When Ag3RbTe2 (space group C2/m, #12) is calculated with PBEsol, the energy of formation is -0.36 eV/atom.
We ran HSE06 on Mg6SSe5 (space group C2/m, #12) and found that its energy of formation is -1.43 eV/atom.
We ran PBEsol on Pb4GeSe5 (space group I4) and found that its energy of formation is -0.46 eV/atom.
We ran r²SCAN+D3(BJ)-ATM on a sheet of AsSBr (space group P21/m) (1 layer) and found that its energy of formation is -0.36 eV/atom.
When ordered Al1.5Ga2.5C3 (space group Pm, #6) is calculated with LDA (remark: doubtful: it includes the strain energy of another functional's geometry), the energy of formation is 0.32 eV/atom.
We ran MS-PBEl on CaHgBr2 (space group R-3m) (remark: doubtful: it includes the strain energy of another functional's geometry) and found that its energy of formation is -1.54 eV/atom.
When a two-dimensional (2D) nanosheet of Re2NiO8 (space group P-3m1, #164) (number of layers: 1) is calculated with vdW-DF2 (remark: doubtful: it includes the strain energy of another functional's geometry), the energy of formation is -1.69 eV/atom.
We ran r2SCAN on Bi6Ca8Sr (space group R-3, #148) (remark: doubtful: it includes the strain energy of another functional's geometry) and found that its energy of formation is -1.04 eV/atom.
When Au3Sb2 (space group Ibam, #72) is calculated with r2SCAN, the energy of formation is 0.02 eV/atom.
When V2W2B3C (space group Cm) is calculated with PET-OMAD-S (machine-learned potential), the energy of formation is -0.50 eV/atom.
When Ca4GeTe3Se2 (space group P1, #1) is calculated with PBEsol, the energy of formation is -1.42 eV/atom.
We ran r²SCAN+rVV10 on CuAg2Mg (space group I-4m2, #119) and found that its energy of formation is -0.04 eV/atom.
We ran HSE06 on HfZr2Ti4N7 (space group R3m) and found that its energy of formation is -1.78 eV/atom.
We ran r2SCAN on Sn2Si5C (space group Cm, #8) and found that its energy of formation is 0.22 eV/atom.
When Ru3ZrHf2Ge2Si (space group Amm2, #38) is calculated with PBEsol, the energy of formation is -0.90 eV/atom.
When Sr6AsP2At3 (space group C2/m, #12) is calculated with r2SCAN, the energy of formation is -1.69 eV/atom.
We ran r2SCAN on Ti2Bi2O7 (space group C2/m, #12) and found that its energy of formation is -2.39 eV/atom.
We ran PET-OMAD-S (machine-learned potential) on Ag2GeSiS4 (space group Pmn21) and found that its energy of formation is -0.35 eV/atom.
We ran LDA on AlPdIrZr (space group F-43m, #216) (remark: doubtful: it includes the strain energy of another functional's geometry) and found that its energy of formation is -0.84 eV/atom.
When AgSb3 (space group R-3m, #166) is calculated with LDA (remark: doubtful: it includes the strain energy of another functional's geometry), the energy of formation is 0.12 eV/atom.
When Mn2TaS6 (space group C2/m, #12) is calculated with r²SCAN+rVV10, the energy of formation is -1.00 eV/atom.
When Zr4Ag3 (space group I4/mmm) is calculated with r2SCAN, the energy of formation is -0.10 eV/atom.
When TaHfTiSe6 (space group Cm, #8) is calculated with r²SCAN+D3(BJ)+SOC (remark: doubtful: it includes the strain energy of another functional's geometry), the energy of formation is -1.24 eV/atom.
We ran BEEF-vdW on Hf5C4N (space group C2/m, #12) (remark: doubtful: it includes the strain energy of another functional's geometry) and found that its energy of formation is -1.19 eV/atom.